- CaZnGe (space group P-6m2): DFT (r2SCAN) 450 nm reflectance 46 %, 550 nm reflectance 54 %, 633 nm reflectance 51 %, 650 nm reflectance 49 %
- TiNbO4 (space group #2): r2SCAN+U formation energy per atom -3.12 eV/atom
- Ra2GdOsO6 (space group #225): DFT (r2SCAN) magnetic moment per atom 0.00 Bohr magnetons per atom
- Eu2VSbO7 (space group #46): DFT (r2SCAN) main component V_zz of the EFG tensor at V 6.25 ×10²¹ V/m², V-site field-gradient asymmetry parameter 0.26, modulus of the vanadium nuclear quadrupole coupling e²Qq/h 7.86 MHz, highest zero-field quadrupole resonance frequency of the V nuclei 1.67 MHz, main component V_zz of the EFG tensor at Sb 9.39 ×10²¹ V/m², Sb-site field-gradient asymmetry parameter 0.27
- Ca2La2Sb2N (space group #139): r2SCAN+rVV10 absorptive part of the interband relative permittivity at 0.5 eV 8.1, absorptive part of the interband relative permittivity at 0.75 eV 5.1, absorptive part of the interband relative permittivity at 1 eV 2.2, absorptive part of the interband relative permittivity at 1.25 eV 1.5, absorptive part of the interband relative permittivity at 1.5 eV 2.8, absorptive part of the interband relative permittivity at 2 eV 4.8
- Sc2ON (space group #166): DFT (r2SCAN) (remark: metallic, and in good metals electrons carry most of the heat) Wiedemann–Franz estimate of κ_e at T = 300 K 65 W/m·K, B/G ratio 1.38, P-wave velocity V_P 9.37 km/s, speed of sound (transverse waves) 5.69 km/s, average speed of sound 6.28 km/s, Debye characteristic temperature 837 K, glass limit of κ_lat 2.3 W/m·K
- La2PdCuZn4 (space group #38): DFT (r2SCAN) formation energy per atom -0.47 eV/atom
- C24H16Cl4Cu2FeN8 (space group #2): r2SCAN+rVV10 shifted to the HSE06 gap RI at 589 nm (vibration direction 23° from a) 1.76, n (λ = 589 nm, E at 25° to b) 2.02, refractive index at 30° from [001] at a wavelength of 589 nm 2.10
- FeWO4Cl (space group #129): r2SCAN+U+rVV10 minimum W–O interatomic distance 1.77 angstrom, minimum Fe–O interatomic distance 1.96 angstrom, minimum Fe–Cl interatomic distance 2.27 angstrom
- BiIn2CrO6 (space group #146): r2SCAN+U cell volume per atom 12.8 Å³/atom
- IrPd8 (space group I4/mmm): DFT (r2SCAN) bulk modulus B 196 GPa
- BaPuCl4 (space group #15): r2SCAN+U cell volume per atom 29.6 Å³/atom